formula & symmetry & case & functional & remark & result \\
\hline
bare Co(0001) slab & - & surface Co atom (bonded to 9 Co, and to W of the adsorbate; 0.1 Å below the adsorbate-free surface's top heavy atom) beside the adsorbed product of the step WF6 → WF5* + F*, at a coverage of 1.19/nm² & RPBE ΔSCF on r2SCAN+rVV10 geometries & its lab check passed, but had no case like this; the product may have lower forms; about the mean of a spin-split line & Co 2p3/2 binding energy shift relative to the substrate peak 0.30 eV \\
reaction Ru(C2H5)Cp(CO)2* → Ru(C2H4)Cp(CO)2* + H* on Ru(10-15) precovered with 8.9 O per nm² & - & 1.69 nm² surface supercell & harmonic transition-state theory on optB88-vdW//rev-vdW-DF2 & the same calculation in rev-vdW-DF2 missed its lab check on clean surfaces' barriers; the layer rearranges into a higher form than its reference, and a lower one may exist; the layer has a lower arrangement that the search missed; the search may have missed a lower arrangement of the layer; may be too fast, as any rise to the separated fragments isn't counted; further bonds break past the saddle & log10(k1/s⁻¹), forward step, T = 200 °C -2.5; log10(k1/s⁻¹), forward step, T = 300 °C 0.1; log10(k1/s⁻¹), forward step, T = 400 °C 2.0 \\
Al₇GaN₈ & Cm & Pd_Ga, ordered phase of the alloy & DD-RSH-CAM & - & most positive stable charge state 2 e; lowest stable charge state -3 e \\
C₂H₆ adsorbed on RuAl(110) exposing both Al and Ru atoms & - & - & detailed balance with unit sticking on r2SCAN+rVV10//rev-vdW-DF2 & the same calculation in rev-vdW-DF2 missed its lab check on binding energies; the slab's lower magnetic state isn't used & log10 k_des(200 °C) in s⁻¹ 10.2; log10 k_des(300 °C) in s⁻¹ 10.9; log10 k_des(400 °C) in s⁻¹ 11.4 \\
hydroxylated wurtzite ZnO(0001), with 5.6 bridging OH per nm² & - & Br atom (in Br3Sn; bonded to Sn) of the adsorbed product of the step O-H* + SnBr4 → O-SnBr3* + HBr, coverage 0.92 per nm² & PBEsol ΔSCF on r2SCAN+rVV10 geometries & its lab check passed, but had no case like this; the slab has an unscreened polarization field; the slab's own field lowers the top's lines by roughly 0.2 eV against the substrate's; the product may have lower forms; less sure, as electrons probably drifted into a level that the hole pulls down & EB(Br 3d5/2) (adsorbate-free surface E_vac = 0, calibrated to one experimental line) 72.72 eV \\
hydroxylated (0001) surface of α-Al₂O₃ with a bridging OH density of 15.3 nm⁻² & - & surface O atom (bonded to 2 Al, and to Al of the adsorbate; accepting an H bond from O; level with the adsorbate-free surface's top heavy atom) beside the adsorbed product of the step O-H* + AlMe3 → O-AlMe2* + CH4, at a coverage of 0.73/nm² & HSE06 ΔSCF on r2SCAN+rVV10 geometries & its lab check passed, but had no case like this; the product may have lower forms & O 1s binding energy shift relative to the substrate peak -0.11 eV \\
hydroxylated monoclinic HfO2(001), with 7.6 bridging OH per nm² & - & surface Hf atom (bonded to 6 O, and to N of the adsorbate; 1.0 Å below the adsorbate-free surface's top heavy atom; one of 2 alike) beside intact adsorbed Hf(NMe2)4, coverage 0.95 per nm² & PBEsol ΔSCF on r2SCAN+rVV10 geometries & its lab check passed, but had no case like this; at best metastable, as a reacted form is lower; less sure for a transition metal in a compound & Hf 4f7/2 binding energy shift relative to the substrate peak -0.15 eV \\
bare CoSi2(111), ending in a Si-Co-Si trilayer & - & surface Si atom (bonded to 3 Co and 3 Si, and to F of the adsorbate; level with the adsorbate-free surface's top heavy atom; one of 2 alike) beside intact adsorbed TaF5, coverage 0.91 per nm² & RPBE ΔSCF on r2SCAN+rVV10 geometries & its lab check passed, but had no case like this; partly dissociated, with a bond stretched by over 18% & binding energy of the Si 2p3/2 photoemission line (zero at the Fermi level, calibrated using one measured line) 99.95 eV; Si 2p3/2 binding energy shift relative to the substrate peak 0.46 eV \\